Calculations on zinc on the niobium site in Nb<sub>3</sub>Au (space group No. 223) (1 in 24) with DFT-HSE06 (remark: doubtful: it includes the strain energy of another functional's geometry) yield an energy of substitution of 0.0 eV.
Calculations on manganese on the tin site in Pd<sub>5</sub>SnSe (space group No. 123) (1 in 4) with DFT-PBEsol yield an energy of substitution of 1.0 eV.
Calculations on Ge substituting for Bi (3-fold site) in LuBiO3 (space group Cc) (1 in 8) with SevenNet-l3i5 (machine-learned potential) (remark: doubtful) yield an energy of substitution of 0.0 eV.
Calculations on tin on the silicon site in Ta<sub>2</sub>Si (space group No. 140) (1 in 8) with DFT-PBEsol yield an energy of substitution of 3.0 eV.
With DFT-HSE06, we obtain for lithium on the calcium site in ordered Ba<sub>0.875</sub>Ca<sub>0.125</sub> (space group No. 225) (1 in 4) (remark: doubtful: it includes the strain energy of another functional's geometry) an energy of substitution of 0.3 eV.
Calculations on B substituting for Si (site 5 of 8) in Si8Ge3Sn5 (space group P1) (1 in 16) with r²SCAN+rVV10+SOC (remark: doubtful: it includes the strain energy of another functional's geometry) yield an energy of substitution of 0.7 eV.
Calculations on selenium on the chlorine site in NaO<sub>2</sub>Cl (space group No. 15) (1 in 6) with DFT-PBEsol yield an energy of substitution of -1.5 eV.
With vdW-DF2, we obtain for lithium on the cadmium site in ordered Cs<sub>0.5</sub>Rb<sub>0.5</sub>CdSb (space group No. 99) (1 in 8) (remark: doubtful: it includes the strain energy of another functional's geometry) an energy of substitution of -0.8 eV.
Calculations on arsenic on the sulfur site in AuGaS<sub>2</sub> (space group No. 166) (1 in 14) with r²SCAN+rVV10 yield an energy of substitution of 2.2 eV.
Calculations on magnesium on the niobium site (4-fold site) in tetragonal Nb<sub>4</sub>N<sub>3</sub> (1 in 20) with DFT-r2SCAN yield an energy of substitution of 1.0 eV.
Calculations on cadmium on the gallium site in La<sub>5</sub>Ga<sub>2</sub> (space group No. 15) (1 in 8) with DFT-PBEsol yield an energy of substitution of 0.7 eV.
With r²SCAN+rVV10, we obtain for rhodium on the cobalt site in a sheet of CoAlCl<sub>6</sub> (1 in 4) an energy of substitution of 0.0 eV.
Calculations on C substituting for N in Li7AuN2 (space group Cmmm) (1 in 12) with mBEEF (remark: doubtful: it includes the strain energy of another functional's geometry) yield an energy of substitution of 3.8 eV.
Calculations on arsenic on the silicon site (site 4 of 4) in ordered Sn<sub>0.125</sub>Ge<sub>0.625</sub>Si<sub>0.25</sub> (space group No. 156) (1 in 12) with vdW-DF3-opt2 (remark: doubtful: it includes the strain energy of another functional's geometry) yield an energy of substitution of 0.4 eV.
With r²SCAN+D3(BJ), we obtain for Y substituting for Sc in ScInGaN3 (space group Cc) (1 in 6) an energy of substitution of 0.5 eV.
Calculations on manganese on the cobalt site (site 1 of 2) in Co<sub>3</sub>NiSi<sub>8</sub> (space group No. 123) (1 in 12) with SevenNet-l3i5 (machine-learned potential) yield an energy of substitution of 0.2 eV.
With r²SCAN-L, we obtain for tantalum on the niobium site (site 2 of 5) in Nb<sub>14</sub>MoIn (space group No. 123) (1 in 28) (remark: doubtful: it includes the strain energy of another functional's geometry) an energy of substitution of 0.0 eV.
Calculations on bromine on the sulfur site in Zr<sub>3</sub>N<sub>2</sub>S (space group No. 194) (1 in 6) with DFT-r2SCAN yield an energy of substitution of 2.3 eV.
With r²SCAN+D3(BJ), we obtain for germanium on the phosphorus site in Ag<sub>3</sub>PSe<sub>4</sub> (space group No. 31) (1 in 4) an energy of substitution of -0.2 eV.
Calculations on Zn substituting for Mg in Mg2MoPd9 (space group P4/mmm) (1 in 8) with PET-OMat-S (machine-learned potential) yield an energy of substitution of 0.6 eV.
With DFT-PBEsol, we obtain for tin on the germanium site in Ti<sub>2</sub>Ge (space group No. 139) (1 in 10) an energy of substitution of 1.1 eV.
With optPBE-vdW, we obtain for selenium on the tellurium site (6-fold site) in Sn<sub>2</sub>Sb<sub>2</sub>STe<sub>4</sub> (space group No. 164) (1 in 16) an energy of substitution of -0.3 eV.
Calculations on tin on the indium site in Hf<sub>3</sub>InN (space group No. 63) (1 in 6) with DFT-r2SCAN yield an energy of substitution of -0.3 eV.
Calculations on cobalt on the copper site in 2H delafossite CuAlO<sub>2</sub> (1 in 8) with DFT-PBEsol (remark: doubtful: the run may have ended in a false, metastable or unconverged electronic or spin state) yield an energy of substitution of 1.3 eV.